Calculated properties

Compound  Space group  System  Method  Remark  Result
the gas-phase reaction Si(CH2SiMe3)(OMe)3 → Si(OMe)3 + CH2SiMe3  -  -  PBE0-D3(BJ)  -  BDE at 298 K 397.5 kJ/mol; molar reaction entropy Δ_rS_m at 298 K and 1 bar 210 J/(mol K)
Cu2O(100) surface bearing 5.6 bridging OH groups per nm², representing the native oxide of copper  -  reaction O-H* + Ru(dmpd)2 → O-Ru(dmpd)* + Hdmpd (Ru(dmpd)2 = bis(2,4-dimethylpentadienyl)ruthenium), 1.43 nm² cell, gas at 10 Pa  transition-state theory on r2SCAN+rVV10  this method missed its lab check on sticking probabilities; the saddle may be that of another motion  log₁₀ of the net reaction rate per surface site (s⁻¹) at 150 °C, side reactions ignored -2.4; log₁₀ of the net reaction rate per surface site (s⁻¹) at 250 °C, side reactions ignored -2.1; log₁₀ of the net reaction rate per surface site (s⁻¹) at 350 °C, side reactions ignored -1.8; log₁₀ of the net reaction rate per surface site (s⁻¹) at 450 °C, side reactions ignored -1.7
TiN (100), bare  -  bis(ethylcyclopentadienyl)ruthenium adsorbed on a full inhibitor layer of methanethiol (bound by MeSH → CH3S* + ½ H2; 6.2 per nm²), 1.78 nm² cell  r2SCAN+rVV10  not checked against measurements  molecular E_ads, negative for exothermic adsorption -0.77 eV
L12 ZrIr3  Pm-3m  r2SCAN structure  HSE06 + Boltzmann transport with a constant relaxation time  the same calculation in r2SCAN missed its lab check on Hall coefficients for a constant mean free path  normal Hall coefficient at 295 K (low field, negative for n-type conduction) 3.17 ×10⁻¹⁰ m³/C
tetragonal (P42/nmc) Hf0.5Zr0.5O2 with La on 3.12% of the cation sites, Y on 3.12% of the cation sites and compensating vacancies on 1.56% of the O sites  -  stress-free, one quasi-random Hf15Zr15LaYO63 cell  HSE06 on r2SCAN+rVV10 geometries  the same calculation in r2SCAN+rVV10 missed its lab check; the tetragonal cell is distorted, and is tetragonal only on average  energy relative to the polar orthorhombic Pca2_1 phase 18.1 meV per formula unit
the aqueous cleavage of the B-O bond of B(OH)2-OSi(OH)3 (a cluster model of borosilicate glass) by NH2OH (by its O)  -  3 further explicit waters, etchant at 1 mol/L, an alternative to the lowest path found, associative path  ωB97M-V/SMD//B3LYP-D4  this method missed its lab check  effective activation Gibbs energy at 25 °C (maximum rise above the lowest preceding minimum, reactants included) 59.2 kJ/mol
Fe on Hf's site in free-standing monolayer 1T-HfS2  -  -  dielectric-dependent range-separated hybrid r2SCAN  such values missed their lab check  transition level ε(1+/0) measured from the VBM 0.36 eV; transition level ε(1+/0) measured down from the CBM 2.70 eV; ε(+1/0) vs. vacuum -7.14 eV; transition level ε(0/1-) measured from the VBM 0.98 eV; transition level ε(0/1-) measured down from the CBM 2.07 eV; ε(0/-1) vs. vacuum -6.51 eV
dissociative electron attachment to gas-phase SnH2(C2H4) yielding H⁻ and SnH(C2H4)  -  -  r2SCAN-D4//ωB97X-D3(BJ)  not checked against measurements  Eth (thermochemical, 0 K) 1.79 eV
graphite(0001) surface  -  one impact of a neutral 48 eV Ar atom, incident along the normal, on a line that passes 0.70 Å from C at the top and 0.72 Å from C at the top, slab at 0 K, depths below the host's highest atom, negative above it  r2SCAN molecular dynamics  one trajectory, not a mean  instantaneous depth of the bombarding particle 0.9 fs into the trajectory -3.32 Å; instantaneous depth of the bombarding particle 5.1 fs into the trajectory -2.67 Å; instantaneous depth of the bombarding particle 9.4 fs into the trajectory -2.02 Å; instantaneous depth of the bombarding particle 14.1 fs into the trajectory -1.38 Å; instantaneous depth of the bombarding particle 17.3 fs into the trajectory -1.00 Å; instantaneous depth of the bombarding particle 21.5 fs into the trajectory -0.66 Å
e + B(NH2)3 → NH2 + B(NH2)2+ + 2e (dissociative ionization, gas phase)  -  -  PBE0-D3(BJ)//ωB97X-D3(BJ)  not checked against measurements  Eth (thermochemical, 0 K) 11.08 eV
a-InGaZnO4 (cooling rate 270 K/ps)  -  O atom (bonded to 2 In and 2 Zn; 3.25 Å from the defect) at an O vacancy holding two H (charge +2; as one H on metal and a hydroxyl; the missing O was bonded to 2 In and 2 Zn; nearest metals Zn at 1.7 Å, Zn at 1.9 Å, In at 2.9 Å, In at 3.4 Å and Ga at 3.5 Å)  LAK on r2SCAN geometries  such values missed their lab check; a learned potential made the glass; includes a lasting rearrangement of the glass  ¹⁷O C_Q -0.83 MHz
4H-SiC  P63mc  Bi migration by the vacancy mechanism, path: the lowest for long-range travel within one plane, on Si's site, paired with a vacancy of Si, charge -2  r2SCAN  not checked against measurements  migration barrier Em 3.15 eV
gas-phase reaction MoOF4 + Si(NH2)3 → MoOF3 + SiF(NH2)3  -  second reactant: a molecular model of a K centre, which is a threefold Si with an unpaired electron; surface modeled: silicon nitride  PW6B95-D3(BJ)//ωB97X-D3(BJ)  not checked against measurements; the pair has a much lower bound form, so the molecule may stay on the site instead  ΔH_rxn at 298 K -256.7 kJ/mol
amorphous oxide of In and Ga in the atomic ratio 3:1  -  O atom (bonded to 4 In; 3.26 Å from the defect) at an O vacancy holding one H (charge +1; as H on metal; the missing O was bonded to 3 In; nearest metals In at 2.0 Å, In at 2.1 Å, In at 2.2 Å, In at 3.7 Å and In at 3.7 Å)  LAK on r2SCAN geometries  such values missed their lab check; a learned potential made the glass  ¹⁷O C_Q 1.88 MHz
H_i defect in amorphous In-Ga-Zn oxide, cation ratio In:Ga:Zn = 3:2:1  -  charge -1, with H bonded to In at 1.86 Å, In at 1.92 Å, and 2.36 Å from the nearest O  r2SCAN  a learned potential made the glass; this method's wavenumbers just missed their lab check  harmonic ν_max of H 1399 cm⁻¹; Bader charge on H -0.43 e
hydrogen-passivated germanium (001) surface with 2×1 periodicity  -  reaction PH3(g) + H* → PH2* + H2(g) (exchange with a surface group; the two bonds swap partners) at a surface Ge atom, 2.56 nm² cell  ωB97M-V//r2SCAN+rVV10  not checked against measurements  activation barrier relative to the adsorbed state 2.61 eV; TS energy vs. separated reactants 2.31 eV; activation energy of the reverse reaction starting from the adsorbed products 2.60 eV; ΔE‡_overall, largest rise from any state to a subsequent one, desorption step included 2.61 eV